Formula	Symmetry	System	Functional	Remark	Result
MoW2N3	P31c	tin-on-tungsten substitution (site 1 of 2), 1 in 12	DFT-r2SCAN	-	density of states within about 0.4 eV of the Fermi energy 0.425 states/eV per atom
MgSc4CdAl2	R-3m	neutral Al-on-Cd antisite, 32-atom cell	DFT-PBE	-	density of states within about 0.4 eV of the Fermi energy 0.646 states/eV per atom
TiNb3Ru6Al2	P-3m1	-	DFT-PBEsol	doubtful	density of states within about 0.4 eV of the Fermi energy 0.305 states/eV per atom
copper monoxide (CuO)	-	bismuth-on-copper substitution in a sheet, 25% Bi	PW91	-	density of states within about 0.4 eV of the Fermi energy 0.371 states/eV per atom
C15 KBi2	-	neutral bismuth self-interstitial, 24-atom cell	DFT-PBEsol	doubtful: the k-mesh, or the interpolation on it, may be too coarse	density of states within about 0.4 eV of the Fermi energy 0.395 states/eV per atom
ZrW2	Fd-3m	niobium-on-tungsten substitution, 1 in 16	DFT-r2SCAN	-	density of states within about 0.4 eV of the Fermi energy 0.485 states/eV per atom
HfZrN2	P-3m1	-	DFT-PBEsol	-	density of states within about 0.4 eV of the Fermi energy 0.318 states/eV per atom
TaNbRu6	P4/mmm	Ag substituting for Ru (next to 8 Ru and 4 Ta), 1 in 24	DFT-r2SCAN	-	density of states within about 0.4 eV of the Fermi energy 1.026 states/eV per atom
SnSi3	I-42d	-	DFT-PBEsol	-	density of states within about 0.4 eV of the Fermi energy 0.385 states/eV per atom
Ga3AsSb2	P3m1	Ge substituting for Sb (site 2 of 2), 12.5% Ge	DFT (LDA)	-	density of states within about 0.4 eV of the Fermi energy 0.140 states/eV per atom
Ni2GaAl	P4/mmm	-	PW91	-	density of states within about 0.4 eV of the Fermi energy 0.444 states/eV per atom
ZrTa4C5	C2/m	neutral oxygen interstitial, 30-atom cell	DFT-PBE	-	density of states within about 0.4 eV of the Fermi energy 0.275 states/eV per atom
CuFeSe2	P4/nmm	-	rev-vdW-DF2	-	density of states within about 0.4 eV of the Fermi energy 0.840 states/eV per atom
HfTa4Nb2C7	R3m	phosphorus-on-carbon substitution (site 2 of 7), 4.76% P	DFT-r2SCAN	-	density of states within about 0.4 eV of the Fermi energy 0.297 states/eV per atom
Hf5CN4	I4/m	-	DFT-PBE	-	density of states within about 0.4 eV of the Fermi energy 0.278 states/eV per atom
Fe5Co4Pt	P4/mmm	nickel-on-cobalt substitution (13-fold site), 12.5% Ni	DFT-PBE	-	density of states within about 0.4 eV of the Fermi energy 0.761 states/eV per atom; spin polarization near the Fermi level -57.75 %; total spin magnetic moment of the cell 41.44 μ_B; largest single-site spin moment (m_max) 2.916 μ_B